Calculated properties

a free-standing ZrO2 slab (parent phase: polar orthorhombic Pca21, orientation: (100), cation layers: 6) (polar c axis, coverage of 4 H2O per 26 Å² on each face) was studied in r²SCAN on r²SCAN+rVV10 geometries (remark: not checked against measurements), where its energy relative to the bulk monoclinic (P21/c) phase and free H2O at 0 K equals -204.7 meV per cation and its energy of the crystal that it was cut from relative to the bulk monoclinic (P21/c) phase equals 50.0 meV per cation. a free-standing (111) film of 8 cation layers cut from monoclinic (P21/c) Hf0.5Zr0.5O2 (Hf and Zr in alternate planes, with 4 H2O taken up on each face per 49 Å² cell) was studied in LDA on r²SCAN+rVV10 geometries (remark: not checked against measurements), where its energy relative to the bulk monoclinic (P21/c) phase and free H2O at 0 K equals -100.1 meV per cation. a free-standing (011) film of 8 cation layers cut from monoclinic (P21/c) HfO2 (with 5 H2O taken up on each face per 37 Å² cell) was studied in LDA on r²SCAN+rVV10 geometries (remark: not checked against measurements), where its energy relative to the bulk monoclinic (P21/c) phase and free H2O at 0 K equals -410.7 meV per cation.